rhombohedral NbSbS$_{2}$ [R-3m] by r²SCAN+rVV10 (remark: the magnetic order is undecided) => largest atomic moment 0.36 μB, magnetisation 0.09 T, size of the spin polarisation at Fermi level 52 %, lead of parallel spins over the best other order 1 meV per magnetic atom
rhombohedral lanthanum iron aluminum oxide (La$_{2}$FeAlO$_{6}$) [R-3], ion: H, by: interstitial, directions: 3 by r²SCAN+U (on a learned potential's structures, which DFT didn't relax again where its forces were small, with any size correction from that potential's own relaxations) => migration barrier for interstitial H in all three directions 0.25 eV
Cs5Cd4As2Te2I3 [Pmmm] by r²SCAN+rVV10 => shear modulus 12 GPa, Young's modulus 29 GPa
Mg2GeSiP4 [I-4], start: r²SCAN by G0W0 from r²SCAN => least direct gap by G0W0 from r2SCAN 2.31 eV, excess of the least direct gap over the band gap by G0W0 from r2SCAN 0.00 eV